formula; symmetry; system; functional; remark; result; experiment
AuNbS3; Cmcm; -; HSEsol; -; DOS near E_F (about ±0.4 eV) 0.025 states/eV per atom; -
(001)-oriented tetragonal BH4K surface; -; 6.5 Å thick layer; DFT-LDA; -; CBM depth below vacuum 1.21 eV; -
(110)-oriented Pt4Ta surface; I4/m, no. 87; 13.3 Å thick layer; HSE06 hybrid DFT; doubtful: it includes the strain energy of another functional's geometry; surface energy γ 2.18 J/m^2; -
(110)-oriented Ga2GeS surface; I-42d, no. 122; 15.8 Å thick layer; HSEsol; -; theoretical bandgap 1.52 eV; -
Ba3MgTaNbO9; P3m1; neutral Ba vacancy (site 1 of 3), 30-atom cell; GGA-PBEsol; -; "total spin moment m_s of the cell 2 μB; maximum spin magnetic moment on a single atom 0.248 μB"; -
Ge4Ir2Ni; -; thin (001)-oriented layer, roughly 11 angstroms thick, using the ordered phase's crystallographic axes, outermost iridium atoms replaced by cobalt; GGA-PBEsol; -; theoretical bandgap 0.00 eV; -
stannite-type CdCu2Se4Sn; -; -; HSE06 hybrid DFT; doubtful; theoretical maximum bandgap in the neighbourhood of the Fermi energy 0.609 eV; band gap = 0.9 eV (stannite, 298 K)
gamma-Mg2O4Si; -; Sc_Mg, 1 in every 8 substituted; GGA-PBEsol; -; "total spin moment m_s of the cell 0.958 μB; maximum spin magnetic moment on a single atom 0.398 μB"; -